Simulation summary

At the DFT (r2SCAN) level, a (10-10)-oriented YAuO<sub>2</sub> surface (P6<sub>3</sub>/mmc) (slab thickness = 12.2 Å) shows an electron affinity (EA) of 2.62 eV.
At the DFT (PBEsol) level, a (110)-oriented surface of K<sub>2</sub>NiF<sub>6</sub> (potassium hexafluoronickelate(IV)) (Fm-3m) (slab thickness = 5.7 Å) shows an electron affinity (EA) of 6.05 eV.
At the HISS level, a neutral Se vacancy in a sheet of Bi2S2Se (35-atom cell) shows an electron affinity (EA) of 4.96 eV.
According to DFT (PBEsol), a (010)-oriented K<sub>2</sub>PbSn<sub>2</sub>Se<sub>4</sub> surface (C2/m) (slab thickness = 6.2 Å) has an electron affinity (EA) of 3.35 eV.
At the sX-LDA level, the (001) surface of RhAsS (P213) (14.4 Å film) shows an electron affinity (EA) of 4.86 eV.
At the HISS level, a (010)-oriented Y<sub>2</sub>ScN<sub>3</sub> surface (Immm) (slab thickness = 9.5 Å) shows an electron affinity (EA) of 2.28 eV.
According to HLE17, a (11-20)-oriented Al<sub>2</sub>WO<sub>6</sub> surface (P-31m) (slab thickness = 7.2 Å) (remark: doubtful: the cell's symmetry or starting geometry may have kept it from a lower structure) has an electron affinity (EA) of 6.87 eV.
According to HSE12s, the (101) surface of Ag2HgI4 (I-42m) (17.0 Å film) has an electron affinity (EA) of 4.08 eV.
According to HSE06+D3(BJ), a two-dimensional structure of LaAt<sub>3</sub> (Cmcm) (1 monolayer) has an electron affinity (EA) of 3.42 eV.
At the MS1 level, a (010)-oriented SrScCuTe<sub>3</sub> surface (P2<sub>1</sub>/m) (slab thickness = 6.3 Å) shows an electron affinity (EA) of 3.63 eV.
At the BLYP+D3(BJ) level, the (100) surface of RbCa2Cl5 (Immm) (8.4 Å film) shows an electron affinity (EA) of 1.40 eV.
At the DFT (PBEsol) level, a (11-20)-oriented InGa<sub>3</sub>P<sub>3</sub>Sb surface (P3m1) (slab thickness = 6.0 Å) shows an electron affinity (EA) of 4.57 eV.
At the DFT (LDA) level, a (001)-oriented PbF<sub>3</sub> surface (Fm-3m) (slab thickness = 4.5 Å) shows an electron affinity (EA) of 5.60 eV.
According to hybrid DFT (HSE06), a (110)-oriented surface of CeSiO<sub>4</sub> (cerium(IV) silicate) (I4<sub>1</sub>/amd) (slab thickness = 9.9 Å) has an electron affinity (EA) of 5.10 eV.
According to SG4, a (010)-oriented surface of Ba<sub>2</sub>CaWO<sub>6</sub> (barium calcium tungstate) (C2/m) (slab thickness = 5.9 Å) has an electron affinity (EA) of 2.00 eV.
At the DFT (PBEsol) level, a two-dimensional structure of As<sub>2</sub>S<sub>2</sub>Se shows an electron affinity (EA) of 3.66 eV.